Calculations on MgZn2Hg2Te5 (Cm) with r2SCAN meta-GGA yield a mean atomic volume of 32.2 Å^3/atom.